DFT results

Within r²SCAN+rVV10, In substituting for Si (site 1 of 3) in Zr2Co12Si7 (P-6) (1 in 14) (remark: doubtful: the moment doesn't fit the electron count, so bands are partly filled on this k-mesh) is found to have a net μ<sub>spin</sub> per cell of 8.296 μ_B and a largest atomic spin magnetic moment of 1.183 μ_B.

Hg<sub>Ag</sub> in Sr<sub>2</sub>AgO<sub>2</sub>Br (R-3m) (substituted fraction x = 1/4) was studied in mBEEF, where its net μ<sub>spin</sub> per cell equals 0.999 μ_B and its largest atomic spin magnetic moment equals 0.272 μ_B.